At the r2SCAN meta-GGA level, an ultrathin sheet of Al<sub>2</sub>SeS (+2% biaxial strain in its plane) shows a strain-induced change in total energy of 6.915 meV/atom and an average in-plane stress σ<sub>2D</sub> (+ tensile, − compressive) of 2.030 N/m.
According to GGA-PBE, MnTe (No. 194) (-1.5% biaxial strain in the (0001) plane) has a strain-induced change in total energy of 3.162 meV/atom and a mean in-plane normal stress in the tension-positive convention of -1.361 GPa.